First-principles data

compound	system	method	remark	C_Q (e²qQ/h) of ¹⁷O [MHz]	η (EFG)
amorphous form of InGaZnO4	O atom (bonded to 1 In, 1 Ga and 2 Zn; 3.63 Å from the defect) at interstitial H (charge +1; as a hydroxyl; nearest metals Ga at 2.3 Å, Zn at 2.5 Å, Zn at 2.5 Å, In at 2.6 Å and Zn at 2.7 Å)	DFT-r2SCAN	such values missed their lab check; a learned potential made the glass	-2.82	0.40